Crystal	Space group	System	Functional	Remark	ΔEb for electron capture, q = +2 (classical, from potential energy curves along the configuration coordinate) [eV]	Activation barrier for capture of an electron at charge +2, Marcus model [eV]
beta-Ga2O3	C2/m	P on O's site, on the O site with 3 Ga neighbours at a mean 1.91 Å, net spin 1 μB at charge +2 and 0 μB at charge +1, in a metastable form at charge +1	r2SCAN	one charge is never the lowest (negative U); such barriers missed their lab check, and real ones can be far lower	0.08	0.09